{"compound": "orthorhombic BaSrRu2O6", "space_group": "Amm2", "system": "-2.4% biaxial strain in the (001) plane", "method": "DFT (PBE)", "mean density of states in a window of roughly ±0.2 eV centred on E_F [states/eV per atom]": 0.659}